Q: What does r²SCAN+rVV10 give for a surface Ru atom (bonded to O and 9 Ru, and to Br of the adsorbate; 1.1 Å below the adsorbate-free surface's top heavy atom; one of 5 alike) beside reacted Br2 (split into 2 × Br (on Ru)) on Ru(0001) surface with a 1/4 ML p(2×2) oxygen adlayer in hcp hollow sites (coverage 0.99 × 10¹⁴ cm⁻²) (remark: other products may be lower)?
A: The Ru–O bond length is 2.02 Å, the shortest Ru-Ru bond distance is 2.59 Å, the upper end of the Ru–Ru bond-length range is 2.83 Å and the Ru–Br bond length to the adsorbate is 2.60 Å.